DFT results

orthorhombic TaInO$_{4}$ in Cmmm, (100) slab, 10.1 Å film
functional: HISS
calculated E$_{gap}$: 1.84 eV